First-principles data

compound & space group & method & calculated energy gap [eV] \\
\hline
YAmN2 & R-3m, No. 166 & HSE06 & 0.0 \\
Cs2NaCaBr5 & Cmc21, No. 36 & HSE06 & 5.4 \\
CeBr2Cl & Cmcm, No. 63 & HSE06 & 4.2 \\
Fe(BF4)2 & C2/m, No. 12 & GW (G0W0@r2SCAN) & 6.9 \\
Ni5Ir4 & I4/mmm, No. 139 & r²SCAN & 0.0 \\
Pb3(SeO3)2Cl2 & C2/c & HSE06 & 4.1 \\
C4H12O14P2Zn & P-1, No. 2 & HSE06 & 6.2 \\
CuZn3O(PO4)2 & C2/m, No. 12 & r²SCAN & 1.2 \\